First-principles data

| crystal | space group | functional | remark | ΔH_mix relative to CaPdP (Pmc21) and SrPdP (Pmc21) [meV per atom] |
|---|---|---|---|---|
| Sr3CaPd4P4 | Pmm2 | DFT-r2SCAN | doubtful: the cell and its end members may not have kept one structure | 8.874 |